DFT results

formula  symmetry  case  functional  average DOS within approximately ±0.4 eV of the Fermi level [states/eV per atom]
Hf4AlN3  P6_3/mmc, hexagonal  -  r²SCAN  0.229
Ir11Ni  P-6m2, hexagonal  uniaxial strain ∥ [1-100]: +2.4%, transverse dimensions constant  LDA  1.366